Computed values

compound; space group; functional; cell volume per atom [A^3/atom]
SbI2Cl; Immm; optB88-vdW; 38
ZrO(C4O4); Pm; r2SCAN+rVV10; 15
ThTe5; Cmcm; r2SCAN+rVV10; 33
AgAt; Fm-3m; r2SCAN+rVV10; 30
HB4O5F3; P1; r²SCAN; 9
NbHTe2; R3m; r2SCAN+rVV10; 21
Sc2AlO; P63/mmc; r²SCAN; 16
LiLu2Ir; Fm-3m; GGA-PBEsol; 19
IrSeBr; F-43m; r2SCAN+rVV10; 24
PdPo3Te2; P-3m1; r²SCAN; 30
MgLi2Cl4; Cmc21; GGA-PBEsol; 23
HgYb2; Pnma; r²SCAN; 28